With SevenNet-l3i5 (machine-learned potential), we obtain for GdZnPb [P63/mmc, No. 194] (remark: doubtful: it relaxed to a cell whose proportions differ from the given one's by over 8%) a bulk modulus B0 of 52 GPa.
With PET-MAD-S 1.6 (machine-learned potential), we obtain for YSc2InN4 [I4/mmm, No. 139] (uniaxial strain ε = -1.5% along [110]) a volume per atom of 12.5 Å3/atom.
Calculations on Cd2AlNbS6 [R3, No. 146] with MACE-MPA-0 (machine-learned potential) (remark: without LO-TO splitting) yield an ω_max(Γ) of 344 cm-1.
With MS2, we obtain for TaNbN2 [P-6m2, No. 187] a theoretical Eg of 0.00 eV.